amorphous In-Ga-Zn oxide (In:Ga:Zn = 1:4:1), O atom (bonded to 2 Ga and 1 Zn; 3.18 Å from the defect) at an O vacancy (charge +2; the missing O was bonded to 2 Ga and 1 Zn; nearest metals Ga at 2.0 Å, Ga at 2.3 Å, Ga at 2.6 Å, Zn at 2.7 Å and In at 3.4 Å) / HSE06 on r2SCAN geometries (remark: such values missed their lab check; a learned potential made the glass; includes a lasting rearrangement of the glass) / ¹⁷O NMR quadrupolar coupling parameter C_Q 6.23 MHz